surface reaction N2H4(ads) → 2 NH2(ads) on Ru(0001) with 1.9 preadsorbed Cp ligands per nm², cell cross-section 1.59 nm^2 by RPBE//rev-vdW-DF2 (remark: any barrier to entering the layer is left out) -> TS energy vs. gas-phase reactant 0.09 eV
surface reaction Ta(CH3)3Cl2_ads → Ta(CH3)2Cl2_ads + CH3_ads on TaSi2(10-12), Si termination by RPBE//rev-vdW-DF2 -> TS energy vs. gas-phase reactant 1.19 eV
the reaction cyclo[CH2CH2CH2CH2CH2CH2]* → cyclo[CH2CH2CH2CH2CH2CH]* + H* on Ir(211) by RPBE//rev-vdW-DF2 -> TS energy vs. gas-phase reactant 0.64 eV
reaction Mo((CH3)3CN)2(N(CH3)2)2* → Mo((CH3)3CN)2(N(CH3)2)* + N(CH3)2* on Mo(110) precovered with 9.1 NH per nm², cell cross-section 1.75 nm^2 by RPBE//rev-vdW-DF2 (remark: the layer rearranges into a higher form than its reference, and a lower one may exist) -> TS energy vs. gas-phase reactant 4.49 eV
Si2H6* → 2 SiH3* on Cl-precovered Rh(111) (4.0 Cl/nm²), cell cross-section 1.01 nm^2 by rev-vdW-DF2 (remark: this method missed its lab check on clean surfaces' barriers; the path may rise further; any barrier to entering the layer is left out; only an estimate, as no saddle converged; further bonds break past the saddle) -> TS energy vs. gas-phase reactant -0.61 eV
H transfer from adsorbed Si2H6 to the Mo/Si-terminated tetragonal MoSi2(110) surface to give SiH3SiH2* and H* by r2SCAN+rVV10//rev-vdW-DF2 (remark: the same calculation in rev-vdW-DF2 missed its lab check; it probably has a faster way to split) -> TS energy vs. gas-phase reactant -1.39 eV
AlH2F_ad → AlH2_ad + F_ad on Al-terminated γ-TiAl (110) by r2SCAN+rVV10//rev-vdW-DF2 (remark: the same calculation in rev-vdW-DF2 missed its lab check; the slab's lower magnetic state isn't used) -> TS energy vs. gas-phase reactant -1.60 eV
reaction I2* → 2 I* on Ni-terminated δ-Ni2Si(100) (axes b < a < c) by r2SCAN+rVV10//rev-vdW-DF2 (remark: the same calculation in rev-vdW-DF2 missed its lab check; the saddle is mainly another motion than the bond's breaking; a reactant or product has no intact minimum) -> TS energy vs. gas-phase reactant -1.51 eV
surface reaction Al(C2H5)2(acac)(ads) → Al(C2H5)2(ads) + acac(ads) on Al/Ir-terminated IrAl(110), acac: acetylacetonate by rev-vdW-DF2 (remark: this method missed its lab check; the barrier may be far too high, as the path may not begin at the reactant's lowest pose) -> TS energy vs. gas-phase reactant -1.12 eV
the reaction SiHCl3* → SiHCl2* + Cl* on Si-terminated IrSi(011) (axes b < a < c) by RPBE//rev-vdW-DF2 (remark: the path may rise further; only an estimate, as no saddle converged) -> TS energy vs. gas-phase reactant 0.42 eV
reaction Ti(N(CH3)2)4* → Ti(N(CH3)2)3* + N(CH3)2* on Si-terminated C54-TiSi2(111) precovered with 8.8 Cl per nm², cell cross-section 1.82 nm^2 by optB88-vdW//rev-vdW-DF2 (remark: the same calculation in rev-vdW-DF2 missed its lab check on clean surfaces' barriers; the surface itself rearranges; the layer rearranges into a higher form than its reference, and a lower one may exist; may include a further rebuilding of the surface; any barrier to entering the layer is left out; only an estimate, as no saddle converged) -> TS energy vs. gas-phase reactant -0.43 eV
reaction Cu(acac)2* → Cu(CH3C(O)CHC(CH2)O)(acac)* + H* on Al-terminated θ-CuAl2(001) precovered with 21.9 Cu per nm², 1.83 nm² cell, acac: acetylacetonate by RPBE//rev-vdW-DF2 (remark: counts from the reactant's rearranged layer; the top may be too high, as its layer is in a higher form than the reactant's; the layer is metastable) -> TS energy vs. gas-phase reactant 0.63 eV
reaction NiCp2* → Ni(cyclo[CCHCHCHCH])(Cp)* + H* on Ni/Si-terminated NiSi(111) precovered with 1.3 (Cp) per nm², cell cross-section 1.54 nm^2 by rev-vdW-DF2 (remark: this method missed its lab check on clean surfaces' barriers; any barrier to entering the layer is left out) -> TS energy vs. gas-phase reactant -0.69 eV
reaction HMe-amd* → Me-amd* + H* on Al/Ni-terminated NiAl(110), HMe-amd: N,N'-dimethylacetamidine, Me-amd: N,N'-dimethylacetamidinate by RPBE//rev-vdW-DF2 -> TS energy vs. gas-phase reactant 0.46 eV
elementary step SiH2Cl2* + * → SiHCl2* + H* on CoSi2(111) with Si termination by RPBE//rev-vdW-DF2 (remark: the saddle is mainly another motion than the bond's breaking) -> TS energy vs. gas-phase reactant 0.55 eV